First-principles data

LiCaVO4 in Cmcm, absolute temperature 300 K by DFT-r2SCAN → third-order anharmonic force in classically sampled thermal configurations as a percent of the harmonic force 16, 4ph percentage of the scattering rate of heat-carrying modes 8, percentage contribution of tunneling to thermal conductivity 8
Y2MnCrO6 in P21/c, absolute temperature 600 K by r²SCAN+U → third-order anharmonic force in classically sampled thermal configurations as a percent of the harmonic force 19, 4ph percentage of the scattering rate of heat-carrying modes 9, percentage contribution of tunneling to thermal conductivity 18